Calculated properties

Compound  Space group  Case  Method  Result  experimental value
Hf8C5  R-3m  -  r2SCAN  density 12.48 g/cc; E_hull (compound itself excluded from the hull) 26 meV per atom; cohesive energy per atom 7.76 eV atom⁻¹; Fermi-level density of states 0.30 per eV per atom  -
InNb₅C₂  Immm, orthorhombic  -  r2SCAN  density 8.25 g/cc; E_hull (compound itself excluded from the hull) 181 meV per atom; cohesive energy per atom 6.53 eV atom⁻¹; Fermi-level density of states 0.37 per eV per atom  -
MoTmO₄F  P2₁/c, monoclinic  -  HSE06  density 6.11 g/cc; E_hull (compound itself excluded from the hull) 3 meV per atom  -
VOCl  Pmmn  -  r2SCAN  density 3.34 g/cc; E_hull (compound itself excluded from the hull) -12 meV per atom; cohesive energy per atom 5.16 eV atom⁻¹  density = 3.45 g/cm³ (X-ray density)
Hf5Pb3B  P63/mcm  -  r2SCAN  density 13.70 g/cc; E_hull (compound itself excluded from the hull) -25 meV per atom; cohesive energy per atom 5.51 eV atom⁻¹; Fermi-level density of states 0.41 per eV per atom  -
Ni₂Zr₄N  Fd3̄m, cubic  -  PBEsol  density 7.50 g/cc; E_hull (compound itself excluded from the hull) 33 meV per atom; Fermi-level density of states 0.79 per eV per atom  -
ZnMg₂Te₃  Cc, monoclinic  -  r2SCAN  density 4.30 g/cc; E_hull (compound itself excluded from the hull) 13 meV per atom; cohesive energy per atom 2.83 eV atom⁻¹  -
CoHF3  P21/c  -  r²SCAN+U  density 3.66 g/cc; E_hull (compound itself excluded from the hull) 32 meV per atom  -
MgSr  Pm3̄m, cubic  spin-unpolarized  r2SCAN  density 2.51 g/cc; cohesive energy per atom 1.80 eV atom⁻¹; Fermi-level density of states 0.886 per eV per atom  -
Bi₃Pb₃Ca₁₀  P6̄2m, hexagonal  -  r²SCAN+rVV10  density 5.25 g/cc; E_hull (compound itself excluded from the hull) 12 meV per atom; cohesive energy per atom 3.31 eV atom⁻¹; Fermi-level density of states 0.32 per eV per atom  -
CuNi₂Sc₂  Immm, orthorhombic  -  r2SCAN  density 5.91 g/cc; E_hull (compound itself excluded from the hull) 0 meV per atom; cohesive energy per atom 4.64 eV atom⁻¹; Fermi-level density of states 0.60 per eV per atom  -
Al₃₂Zn₈Ni₁₆La₈C  Fmmm, orthorhombic  spin-unpolarized  r2SCAN  density 5.29 g/cc; cohesive energy per atom 4.23 eV atom⁻¹; Fermi-level density of states 0.318 per eV per atom  -
CuBC4N4  F-43m  -  r2SCAN  density 0.94 g/cc; cohesive energy per atom 5.74 eV atom⁻¹  CuBC4N4 (P-43m): density = 1.849 g/cm³ (from X-ray cell)
AlIn₅Hf₄  P4/m, tetragonal  -  r²SCAN+rVV10  density 10.55 g/cc; E_hull (compound itself excluded from the hull) 25 meV per atom; cohesive energy per atom 4.66 eV atom⁻¹; Fermi-level density of states 0.46 per eV per atom  -
SnV₃  Cmcm, orthorhombic  -  r2SCAN  density 7.27 g/cc; E_hull (compound itself excluded from the hull) 13 meV per atom; cohesive energy per atom 4.40 eV atom⁻¹; Fermi-level density of states 0.77 per eV per atom  -
Au₁₆Y₁₅Sb  Fm3̄m, cubic  -  r2SCAN  density 10.38 g/cc; cohesive energy per atom 4.62 eV atom⁻¹; Fermi-level density of states 0.66 per eV per atom  -
CrHo₃O₆  R3̄, rhombohedral  -  r²SCAN+rVV10  density 8.15 g/cc; E_hull (compound itself excluded from the hull) 34 meV per atom  -
Cs₃RaCu₄S₈O₃₂  P1, triclinic  -  r²SCAN+U  density 3.92 g/cc; E_hull (compound itself excluded from the hull) 47 meV per atom  -
V₂SnO₇  Pa3̄, cubic  -  r²SCAN+rVV10  density 3.31 g/cc; E_hull (compound itself excluded from the hull) 35 meV per atom; cohesive energy per atom 5.63 eV atom⁻¹  -
Zn16PoO15  Cm  -  B3LYP  density 5.93 g/cc; E_hull (compound itself excluded from the hull) 100 meV per atom  -
Cd₃MgS₄  Pmn2₁, orthorhombic  -  r²SCAN+rVV10  density 4.18 g/cc; E_hull (compound itself excluded from the hull) 12 meV per atom; cohesive energy per atom 3.26 eV atom⁻¹  -
SrGa2O4  P21/c  -  r2SCAN  density 4.81 g/cc; E_hull (compound itself excluded from the hull) -17 meV per atom; cohesive energy per atom 5.15 eV atom⁻¹  -
IrK₄O₅  I4, tetragonal  -  r2SCAN  density 4.09 g/cc; E_hull (compound itself excluded from the hull) 22 meV per atom; cohesive energy per atom 3.82 eV atom⁻¹  -
SnAl₁₁Mg₁₇  Cm, monoclinic  -  r2SCAN  density 2.37 g/cc; E_hull (compound itself excluded from the hull) 28 meV per atom; cohesive energy per atom 2.49 eV atom⁻¹; Fermi-level density of states 0.31 per eV per atom  -